HSE06 ΔSCF on r2SCAN geometries predicts that an O atom (neighbours Ga at 2.00 Å (which has 4 O), In at 2.05 Å (4 O), In at 2.09 Å (6 O); 2.55 Å from the defect) at interstitial H (charge -1; as H on metal; nearest metals Ga at 1.7 Å, Zn at 1.8 Å, Ga at 3.1 Å, In at 3.4 Å and In at 3.5 Å) in a-InGaZnO₄ at a low density of 4.75 g/cm³ (remark: not checked against measurements; a learned potential made the glass; usually not the lowest form at this charge; without the cell's charged background, about 0.2 eV higher per unit of positive charge) has an O 1s XPS binding energy shift vs. the mean over O atoms in the defect-free film of -0.36 eV.
LDA on r2SCAN+rVV10 geometries gives a w-Al₀.₆₇Sc₀.₃₃N(0001) capacitor (Pt(111) electrodes, shorted, V = 0) (8 cation planes thick, ordered alloy with zigzag chains of the rarer cation, fcc Pt strained to fit the film, abrupt single-domain model, with 1/3 N removed and 1/3 O added for each outermost cation at its top interface, polarized away from the top interface) (remark: not checked against measurements) an electric field in the film perpendicular to the interfaces (positive in the polarisation direction) of 0.9 MV/cm.
HSE06 on r2SCAN geometries gives an O atom (bonded to 1 In and 2 Ga; 3.98 Å from the defect) at an O vacancy holding one H (charge +1; as H on metal; the missing O was bonded to 3 In; nearest metals In at 2.0 Å, In at 2.1 Å, In at 2.5 Å, Ga at 3.2 Å and In at 3.5 Å) in non-crystalline In-Ga oxide of metal composition In:Ga = 1:1 (remark: such values missed their lab check; a learned potential made the glass) a ¹⁷O quadrupole coupling constant (C_Q) of 6.42 MHz.
B2GP-PLYP-D3(BJ)//ωB97X-D3(BJ) predicts that the gas-phase electron-impact dissociative ionization e + MnF₄ → MnF₃⁺ + F + 2e (remark: not checked against measurements) has a 0 K thermochemical threshold energy of 14.01 eV.
optB88-vdW//rev-vdW-DF2 gives the reaction CpH* → (Cp)* + H* on Al/Ni-terminated NiAl(110) precovered with 6.4 Al(CH3) per nm² (0.94 nm² cell) (remark: the same calculation in rev-vdW-DF2 missed its lab check on clean surfaces' barriers; the layer rearranges into a higher form than its reference, and a lower one may exist; it binds differently on the clean surface) a change in transition-state energy from the clean surface, with both energies relative to the gas of 2.19 eV.
CCSD(T)//ωB97X-D3(BJ) gives the gas-phase ion-pair formation e⁻ + SeHMe → SeH⁻ + CH3⁺ + e⁻ (remark: not checked against measurements) a 0 K thermochemical threshold energy of 10.31 eV.
r2SCAN+rVV10 predicts that AlMe adsorbed on hydroxylated α-Al2O3(0001), with 15.3 bridging OH per nm² (coverage 0.73 per nm², intact) (remark: at best metastable, as a reacted form is lower in r2SCAN+rVV10; a bond of the surface opens) has a shortest Al-O bond length between adsorbate and surface of 2.05 Å, a largest-magnitude change in Al-C bond length on adsorption (signed) of 0.050 Å and a largest-magnitude change in C-H bond length on adsorption (signed) of 0.004 Å.
optB86b-vdW gives a MoSe₂/WSe₂/MoSe₂ sandwich structure in the AbA/BcB/CbC configuration (bottom/middle/top) (sites lettered from the bottom, anions in capitals, strained to a common lattice) (remark: not checked against measurements) an interlayer spacing between layers 1 and 2 from the bottom (nearest atomic planes) of 3.186 Å and an interlayer spacing between layers 2 and 3 from the bottom (nearest atomic planes) of 3.179 Å.
r2SCAN + T-matrix and Boltzmann transport gives the Ge_Be defect in wurtzite BeO (space group P6₃mc, No. 186) (neutral, averaged over directions) (remark: this method missed its lab check) a lattice thermal conductivity κL (300 K, 1e17 defects/cm³) of 352 W/mK, a 300 K lattice thermal conductivity at a defect density of 1E18 cm-3 of 342 W/mK, a κph (T = 300 K, n_def = 1 × 10¹⁹ cm⁻³) of 281 W/mK, a lattice heat conductivity for 1 × 10²⁰ defects per cubic centimetre at 300 K of 119 W/mK and a κL at 300 K with 1 × 10²¹ defects/cm³ of 25.6 W/mK.
r2SCAN predicts that the Zr_Ga defect in monoclinic Ga₂O₃ (octahedral Ga site, charge +1) has an off-center displacement of Zr of 0.10 Å.
RPBE + a wind-force scattering model gives the jump of one solute Al atom into a neighboring Ta vacancy in Ta (space group Im-3m) (2.86 Å jump with fractional vector 0.5, 0.5, 0.5) (remark: the same calculation in r2SCAN missed its lab check; its sign is often wrong in transition metals) an electron-wind coefficient K = Z*_wind ρ for current along the jump (negative for a push along the electron flow) of 74 micro-ohm cm.
r2SCAN predicts that a Ga atom (neighbours O at 1.86, 1.87, 1.91 and 1.91 Å; nearest metal Ga at 2.84 Å; 1.83 Å from the defect) at an O vacancy (charge +1; the missing O was bonded to 3 Ga; nearest metals Ga at 1.7 Å, Ga at 1.8 Å, Ga at 2.3 Å, Ga at 3.4 Å and Ga at 3.4 Å) in non-crystalline Ga-Zn oxide of metal composition Ga:Zn = 5:1 (remark: not checked against measurements; a learned potential made the glass; this method's Ga and In couplings were 30 to 70% too small in two measured radicals; the isotropic part lacks core polarization; this form is never the stable one in HSE06) has a ⁶⁹Ga isotropic hyperfine coupling constant of 336 MHz, a smallest-magnitude principal value of the ⁶⁹Ga hyperfine tensor of 306 MHz, a ⁶⁹Ga hyperfine principal value (intermediate in magnitude) of 310 MHz and a gallium-69 principal hyperfine parameter A of largest magnitude of 391 MHz.